{"compound": "PtMn₈", "space_group": "I4/mmm", "method": "GAM", "remark": "doubtful: it includes the strain energy of another functional's geometry", "heat of formation [eV atom⁻¹]": 0.55}